Calculated properties

initially bare Si(100), with buckled dimers (p(2×2)), after adsorbing 1.7 I per nm², removal of one surface atom as SiI(g), 1.18 nm² cell by HSE06//r²SCAN+rVV10 (remark: not checked against measurements; an upper bound) -> energy required for removal at the least strongly held site found, any ligands being taken from the surface 5.75 eV